Task: estimate the r2SCAN meta-GGA result for YSiBO5 in P31, trigonal.
Answer: Y-site Vzz -11.2 ×10²¹ V/m², asymmetry parameter η of the Y EFG tensor 0.68, Si-site Vzz -4.19 ×10²¹ V/m², asymmetry parameter η of the Si EFG tensor 0.92, B-site Vzz 0.63 ×10²¹ V/m² and asymmetry parameter η of the B EFG tensor 0.76

Q: What does r2SCAN+U give for KBaFeF6 in P312, trigonal?
A: The gap to the next-higher conduction band in the same spin channel is 0.00 eV, the m*_DOS,h is 32 m0, the VB effective density of states at 300 K is 4.5e+21 per cm³ and the energy offset ΔE to the next same-spin valence band is 0.00 eV.

Task: estimate the r2SCAN meta-GGA result for Ca2Mg2GeSi in P4mm, tetragonal.
Answer: in-plane electron effective mass m*ab 0.32 m0 and me* along c 0.80 m0

Q: What does r2SCAN+rVV10 give for K2HoYSe4 in P2/m?
A: The Y-site Vzz is 1.12 ×10²¹ V/m² and the asymmetry parameter η of the Y EFG tensor is 0.11.

Q: What does r2SCAN meta-GGA give for Sr2Cu2In in Immm?
A: The Sr 4d PDOS at EF (states/eV/Sr atom) is 0.44, the Cu 3d PDOS at EF (states/eV/Cu atom) is 0.081, the In 5s PDOS at EF (states/eV/In atom) is 0.029 and the In 5p PDOS at EF (states/eV/In atom) is 0.98.

Task: estimate the r2SCAN meta-GGA result for Hf2VIr3 in R-3m.
Answer: volume-normalised absorption cross-section of a small spherical particle in water over 400–700 nm 9.5 μm²/μm³ and volume-normalised absorption cross-section of a small spherical particle in water over 700–1350 nm 3.2 μm²/μm³

Q: What does r2SCAN shifted to the HSE06 gap + SOC give for Sr2BiInTe5 in Cmc21?
A: The index of refraction for a-polarized light (589 nm) is 3.34, the refractive index n along [010] at λ = 589 nm is 3.87 and the refractive index along the c axis at 589 nm is 4.08.

Q: What does r2SCAN meta-GGA give for Pr3Si2O7Cl3 in P21, monoclinic?
A: The shear modulus is 46.9 GPa, the Young's modulus of elasticity is 120 GPa, the Poisson's ratio ν is 0.28, the density is 4.81 g/cc, the bulk modulus of elasticity is 91.0 GPa and the universal elastic anisotropy index is 0.04.

Q: What does r2SCAN meta-GGA give for Y2RhCuAl4 in Amm2, orthorhombic?
A: The absorptive part of the interband relative permittivity at 3 eV is 11 and the absorptive part of the interband relative permittivity at 5 eV is 8.1.

Task: estimate the r2SCAN meta-GGA result for TiIr4Al3 in I4/mmm, tetragonal.
Answer: ε′(633 nm) 11 and imaginary part of the relative permittivity at 633 nm 15

Task: estimate the r2SCAN meta-GGA result for MgHfTeO6 in P-31c, trigonal.
Answer: formation energy -2.3 eV atom⁻¹

Q: What does r2SCAN meta-GGA give for Na6MnS4 in P63mc, hexagonal?
A: The paramagnetic Curie–Weiss temperature is -6.9 K.